DFT results

r²SCAN predicts that Lu$_2$SI$_2$ [R$\bar{3}$m] has a fractional area of the dominant set of symmetry-equivalent faces on the Wulff polyhedron of 89 % and an elongation of the Wulff polyhedron of 1. r²SCAN+rVV10 gives Lu$_4$AsS$_3$ [I4/mmm] (remark: 100% if the elements aren't told apart) a fractional area of the dominant set of symmetry-equivalent faces on the Wulff polyhedron of 66 %. r²SCAN+rVV10 predicts that ZnBe$_2$Se$_3$ [Cc] has a fractional area of the dominant set of symmetry-equivalent faces on the Wulff polyhedron of 33 % and a sphericity of the Wulff shape of 0.90. r²SCAN+rVV10 gives Sc$_3$SbTe$_2$ [Immm] (remark: 94% if the elements aren't told apart) a fractional area of the dominant set of symmetry-equivalent faces on the Wulff polyhedron of 60 %. r²SCAN+rVV10 gives BaLaPd2Sb2 [P-3m1] (remark: 36% if the elements aren't told apart) a fractional area of the dominant set of symmetry-equivalent faces on the Wulff polyhedron of 23 %. r²SCAN+rVV10 predicts that La$_3$BiTe$_2$ [Cmmm] (remark: 100% if the elements aren't told apart) has a fractional area of the dominant set of symmetry-equivalent faces on the Wulff polyhedron of 34 %. r²SCAN predicts that Sr3LaO4 [C2/m] (remark: 45% if the elements aren't told apart) has a fractional area of the dominant set of symmetry-equivalent faces on the Wulff polyhedron of 35 %. r²SCAN predicts that stannite CZGSe (remark: 38% if the elements aren't told apart) has a fractional area of the dominant set of symmetry-equivalent faces on the Wulff polyhedron of 33 %. r²SCAN predicts that Ti$_2$Mn$_3$Ge [R$\bar{3}$m] (remark: 61% if the elements aren't told apart) has a fractional area of the dominant set of symmetry-equivalent faces on the Wulff polyhedron of 42 %. r²SCAN+rVV10 gives La$_4$BiTe$_3$ [I4/mmm] (remark: 91% if the elements aren't told apart) a fractional area of the dominant set of symmetry-equivalent faces on the Wulff polyhedron of 59 %. PBEsol predicts that V5Mn4Os [P4/mmm] (remark: 61% if the elements aren't told apart) has a fractional area of the dominant set of symmetry-equivalent faces on the Wulff polyhedron of 40 %. r²SCAN predicts that FeCo$_4$Al [C2/m] (remark: 76% if the elements aren't told apart) has a fractional area of the dominant set of symmetry-equivalent faces on the Wulff polyhedron of 27 %. r²SCAN gives Nb$_4$W$_2$Mo$_3$ [P$\bar{3}$m1] (remark: 62% if the elements aren't told apart) a fractional area of the dominant set of symmetry-equivalent faces on the Wulff polyhedron of 33 %. r²SCAN predicts that Zr$_2$V$_2$FeCo [P2$_1$/m] (remark: 37% if the elements aren't told apart) has a fractional area of the dominant set of symmetry-equivalent faces on the Wulff polyhedron of 13 %. r²SCAN gives Ta5W4 [I4/mmm] (remark: 61% if the elements aren't told apart) a fractional area of the dominant set of symmetry-equivalent faces on the Wulff polyhedron of 36.9 %. r²SCAN gives ordered NiGe$_{0.25}$Si$_{0.75}$ [P2$_1$/m] (remark: 21% if the elements aren't told apart) a fractional area of the dominant set of symmetry-equivalent faces on the Wulff polyhedron of 15.3 %.